First-principles data

formula	system	theory	remark	CBM depth below vacuum [eV]
SnSSe	freestanding sheet, +0.75% uniaxial strain in its plane, at right angles to a shortest lattice vector	vdW-DF2	doubtful	6.17
AlIn4GaTe3Se3	sheet, -0.75% biaxial strain in its plane	rSCAN	doubtful	3.75